Simulation summary

compound  symmetry  system  method  remark  result
In7P2As2Sb3  #119  neutral As vacancy (VAs), 28-atom cell  r2SCAN meta-GGA  -  mean outward shift of the defect site's first shell of neighbours -0.127 Å; largest shift of a host atom 1.054 Å
CaScCuS2Te  #63  neutral Te-on-Cu antisite (TeCu), 36-atom cell  r2SCAN meta-GGA  doubtful: the cell, or its vacuum, may be too small for this result  mean outward shift of the defect site's first shell of neighbours 0.534 Å; largest shift of a host atom 0.796 Å
SrPtCuZn  #160  neutral Zn-on-Pt antisite (ZnPt), 32-atom cell  r2SCAN meta-GGA  -  mean outward shift of the defect site's first shell of neighbours -0.024 Å; largest shift of a host atom 0.088 Å
YPd4Zn8  #12  neutral Zn-on-Pd antisite (ZnPd), 26-atom cell  r2SCAN meta-GGA  -  mean outward shift of the defect site's first shell of neighbours -0.011 Å; largest shift of a host atom 0.131 Å
Co2PtNiAl4  #166  neutral Co vacancy (VCo), 32-atom cell  r2SCAN meta-GGA  doubtful  mean outward shift of the defect site's first shell of neighbours -0.007 Å; largest shift of a host atom 0.051 Å
Ca2Cu3ZnGe4  #115  neutral Ge vacancy (VGe) (site 3 of 3), 30-atom cell  r2SCAN meta-GGA  -  mean outward shift of the defect site's first shell of neighbours -0.091 Å; largest shift of a host atom 0.321 Å
TaPt2S2Se4  #8  neutral Pt vacancy (VPt) (next to 1 S and 5 Se), 27-atom cell  r2SCAN+D3(BJ)  -  mean outward shift of the defect site's first shell of neighbours -0.028 Å; largest shift of a host atom 0.171 Å
Cd5Zn3Se8  P3m1  neutral Se vacancy (site 3 of 8), 48-atom cell  HSE06 hybrid DFT  -  mean outward shift of the defect site's first shell of neighbours 0.021 Å; largest shift of a host atom 0.835 Å
GdNi2  #227  neutral Ni vacancy (VNi), 24-atom cell  DFT (PBEsol)  -  mean outward shift of the defect site's first shell of neighbours 0.037 Å; largest shift of a host atom 0.057 Å
Zr3NbCo8  #8  neutral Zr-on-Co antisite (ZrCo) (site 4 of 4), 36-atom cell  r2SCAN meta-GGA  doubtful: the result may have an error that comes from the set-up or the analysis  mean outward shift of the defect site's first shell of neighbours 0.070 Å
La2Pt3AgSn4  #115  neutral Pt vacancy (VPt) (5-fold site), 30-atom cell  r2SCAN meta-GGA  -  mean outward shift of the defect site's first shell of neighbours -0.185 Å; largest shift of a host atom 0.451 Å
ScPdCu  #63  neutral Sc-on-Cu antisite (ScCu), 36-atom cell  r2SCAN meta-GGA  -  mean outward shift of the defect site's first shell of neighbours 0.094 Å; largest shift of a host atom 0.183 Å